Calculated properties

Compound & Space group & System & Method & Result \\
\hline
cubic Y2O3 & Ia-3 & interstitial O next to interstitial O, charge -2 & r2SCAN & Bader charge of Y (one atom 0.8 Å from the defect's centre) 2.20 e; Bader charge of O (one atom 1.7 Å from the defect's centre) -0.78 e; Bader charge of O (one atom 1.9 Å from the defect's centre) -1.44 e; Bader charge of O (one atom 2.5 Å from the defect's centre) -1.44 e; Bader charge of O (one atom 2.8 Å from the defect's centre, the lower in value of 2 sorts there) -1.40 e; Bader charge of O (one atom 2.8 Å from the defect's centre, the higher in value of 2 sorts there) -0.78 e \\
Ru & P63/mmc & Y on Ru's site at the I2 stacking fault on (0001) & r2SCAN & Bader charge of Y (on the site nearest the fault plane) 1.52 e; distance from Y to its nearest atom (on the site nearest the fault plane) 2.791 Å; Bader charge of Y (far from the fault) 1.47 e; distance from Y to its nearest atom (far from the fault) 2.749 Å; relaxation volume (far from the fault) 9.9 Å³ \\